Calculated properties

Crystal & Symmetry & Case & Functional & e²qQ/h for ⁶⁹Ga [MHz] & Atomic spin population (Voronoi partitioning) [electrons] \\
\hline
beta-Ga2O3 & C2/m & Ca on Ga's site next to N on O's site, charge +3, spin 1/2, on the O site with 3 Ga at a mean 1.91 Å and the Ga site with 6 O at a mean 2.00 Å, about C1 symmetry, nucleus: Ga with 3 O at 1.78 to 1.79 Å and 1 N at 2.24 Å, 2.24 Å from the atom with the most spin & PBEsol on HSE06 geometries & 77.1 & 0.005 \\
wurtzite GaN & P63mc & Fe on Ga's site next to interstitial F, charge -1, spin 5/2, about Cs symmetry, nucleus: Ga with 4 N at 1.94 to 1.96 Å, 3.2 Å from the atom with the most spin, mean of 3 alike & DD-PBE0 on HSE06 geometries & -2.85 & 0.009 \\